Simulation summary

With r²SCAN, we obtain for WNi8 [I4/mmm] a density of electronic states g(E) within roughly 0.2 eV on either side of the Fermi level of 1.180 states/eV per atom.
With r²SCAN, we obtain for cubic GeIn₂ [#225] (remark: doubtful) a density of electronic states g(E) within roughly 0.2 eV on either side of the Fermi level of 0.229 states/eV per atom.
Calculations on cubic Co₇Ni [#225] with revTPSS yield a density of electronic states g(E) within roughly 0.2 eV on either side of the Fermi level of 1.094 states/eV per atom, a spin polarisation in the vicinity of the Fermi level of -77.22 % and a highest spin magnetic moment among all atomic sites of 1.717 Bohr magnetons.
Calculations on tetragonal Nb₅Ta₂ [#139] ((001) biaxial strain, ε = -2%) with r²SCAN yield a density of electronic states g(E) within roughly 0.2 eV on either side of the Fermi level of 1.378 states/eV per atom, an energy difference ΔE with respect to the unstrained lattice of 12.24 meV per atom and a mean in-plane normal stress in the tension-positive convention of -5.293 GPa.
Calculations on tetragonal CoMn₃Ni₄ [#123] with LDA yield a density of electronic states g(E) within roughly 0.2 eV on either side of the Fermi level of 1.608 states/eV per atom, a spin polarisation in the vicinity of the Fermi level of -3.88 % and a highest spin magnetic moment among all atomic sites of 1.623 Bohr magnetons.
With WC, we obtain for Co2AlSn2 [P-3m1] (+2% biaxial strain in the (10-10) plane) a density of electronic states g(E) within roughly 0.2 eV on either side of the Fermi level of 0.376 states/eV per atom.
With TPSS, we obtain for rock-salt CdO a density of electronic states g(E) within roughly 0.2 eV on either side of the Fermi level of 0.222 states/eV per atom and an average v_F of 2.217 10⁵ m/s.
Calculations on tetragonal AgAl₄Ni₃ [#123] with rev-vdW-DF2 yield a density of electronic states g(E) within roughly 0.2 eV on either side of the Fermi level of 0.333 states/eV per atom.
Calculations on tetragonal AlRhRu₂ [#123] with LDA yield a density of electronic states g(E) within roughly 0.2 eV on either side of the Fermi level of 1.224 states/eV per atom, an average v_F of 3.025 10⁵ m/s, a Hill shear modulus of 86.06 GPa, a Young's modulus (Voigt–Reuss–Hill average) of 233.4 GPa, a second-order elastic constant C11 of 471.3 GPa and a second-order elastic constant C12 of 103.9 GPa.
With r²SCAN, we obtain for tetragonal CoFe₂Ni [#123] a density of electronic states g(E) within roughly 0.2 eV on either side of the Fermi level of 0.967 states/eV per atom, an average v_F of 3.095 10⁵ m/s, a spin polarisation in the vicinity of the Fermi level of -70.80 % and a highest spin magnetic moment among all atomic sites of 2.998 Bohr magnetons.
Calculations on monoclinic Al₂Au₂Sc₃Zn₂ [#8] with HSE06 yield a density of electronic states g(E) within roughly 0.2 eV on either side of the Fermi level of 0.318 states/eV per atom.
Calculations on cubic Cl₆Cs₂LiMn [#225] with optPBE-vdW yield a density of electronic states g(E) within roughly 0.2 eV on either side of the Fermi level of 0.355 states/eV per atom, a spin polarisation in the vicinity of the Fermi level of 100 % and a highest spin magnetic moment among all atomic sites of 3.729 Bohr magnetons.